Simulation summary

HSE06 hybrid DFT gives V_O+NH near the interface of amorphous HfO2 on amorphous In2O3 (5.4 Å deep in a-HfO2, measured from interface 1) (remark: one site in one model; the passivant doesn't stay bonded at the defect; its depth differs with its charge; this method missed its lab check) an isotropic N-14 hyperfine coupling of the atom with the most spin (charge state +5) of 16.9 MHz.
HSE06 hybrid DFT gives a near-interface Ga dangling bond (3 × N back bonds) with NH2 added, SiO2 on polar Al0.25Ga0.75N faces (cation-polar (0001) Al0.25Ga0.75N/SiO2 interface #1, site 0.6 Å into Al0.25Ga0.75N) (remark: one site in one model; its depth differs with its charge; this method missed its lab check) an isotropic N-14 hyperfine coupling of the atom with the most spin (charge state +1) of 39.1 MHz.
HSE06 hybrid DFT predicts that substitutional nitrogen (N_O) near the interface in an amorphous Al2O3-on-InGa3Zn2O8 stack, both layers amorphous (d = 5.2 Å from interface 1 into a-Al2O3, local coordination 4 × Al) (remark: one site in one model; this method missed its lab check) has an isotropic N-14 hyperfine coupling of the atom with the most spin (charge state +4) of 26.4 MHz.
HSE06 hybrid DFT gives V_Ga close to the coherent Al0.25Ga0.75N/GaN(0001) heterointerface, Al0.25Ga0.75N strained to GaN (4.2 Å into Al0.25Ga0.75N from interface 1, Ga-face (0001) GaN against Al0.25Ga0.75N, site bonded to 4 N) (remark: one site in one model; this method missed its lab check) an isotropic N-14 hyperfine coupling of the atom with the most spin (charge state -1) of 17.3 MHz.